Simulation summary

SevenNet-l3i5 (machine-learned potential) predicts that NiPt2Cu3 in Pmmm has a ΔEf of -0.12 eV/atom.
hybrid DFT (HSE06) predicts that Ni7Ga3 in C2/m has a ΔEf of -0.30 eV/atom.
MS2 predicts that K2HfRuO6 in Fm-3m (remark: doubtful: it includes the strain energy of another functional's geometry) has a ΔEf of -2.07 eV/atom.
MACE-MPA-0 (machine-learned potential) gives Zn4HgS4Te in Cm a ΔEf of -0.59 eV/atom.
DFT (PBEsol) gives ZrSiS4 in I41/amd a ΔEf of -1.07 eV/atom.
DFT (LDA) gives CuHg2GaSe4 in Cm (remark: doubtful: it includes the strain energy of another functional's geometry) a ΔEf of -0.24 eV/atom.
hybrid DFT (HSE06) gives Ni2CuAl3 in P3m1 a ΔEf of -0.23 eV/atom.
DFT (PBEsol) predicts that Au3InBi in P3m1 has a ΔEf of -0.05 eV/atom.
SevenNet-0 (machine-learned potential) predicts that BaAu2SnSeS3 in P1 has a ΔEf of -0.75 eV/atom.
DFT (PBEsol) gives YLu2Hg3 in P4/mmm a ΔEf of -0.56 eV/atom.
PET-OMat-S (machine-learned potential) predicts that NiPd2Co in I4/mmm has a ΔEf of 0.04 eV/atom.
DFT (r2SCAN) gives CaPbCu4O6 in Pmm2 (remark: doubtful: it includes the strain energy of another functional's geometry) a ΔEf of -1.19 eV/atom.